Computed values

Compound	System	Theory	Remark	⁷¹Ga quadrupolar coupling constant C_Q [MHz]	EFG tensor asymmetry
amorphous Ga-Zn oxide (Ga:Zn = 5:1)	Ga atom (bonded to 4 O; 3.03 Å from the defect) at interstitial H (charge +1; as a hydroxyl; nearest metals Ga at 2.4 Å, Ga at 2.5 Å, Ga at 2.9 Å, Ga at 3.0 Å and Ga at 3.0 Å)	DFT-r2SCAN	such values missed their lab check; a learned potential made the glass	-24.9	0.82